First-principles data

PBE gives Hf$_3$O (#167) a calculated density of 13.25 g/cm^3, a mean NN distance of 2.249 angstrom, an a-axis lattice constant of 5.583 angstrom, a c of 15.36 angstrom and a mean bond length between the Hf site and its 2 nearest neighbours of 2.249 angstrom.
PBEsol gives HfZrO$_3$Te (#25) a calculated density of 6.925 g/cm^3, a mean NN distance of 2.167 angstrom, an a-axis lattice constant of 3.231 angstrom, a b of 3.978 angstrom, a c of 8.308 angstrom and a mean bond length between the Te site and its 2 nearest neighbours of 2.820 angstrom.